First-principles data

Ni<sub>11</sub>Ge<sub>3</sub>Si<sub>3</sub> (Pmn2<sub>1</sub>), compare: mixture / BEEF-vdW / BEEF-vdW formation energy -0.370 eV atom⁻¹ / formation energy uncertainty from the BEEF-vdW ensemble 0.113 eV atom⁻¹ / uncertainty in the energy above the competing-phase mixture 6 meV/atom / ensemble fraction with E < E(competing-phase mixture) 0.00 %
Hf3Si4AsTe (Cmcm), compare: mixture / BEEF-vdW / BEEF-vdW formation energy -0.598 eV atom⁻¹ / formation energy uncertainty from the BEEF-vdW ensemble 0.166 eV atom⁻¹ / uncertainty in the energy above the competing-phase mixture 70 meV/atom / ensemble fraction with E < E(competing-phase mixture) 48 %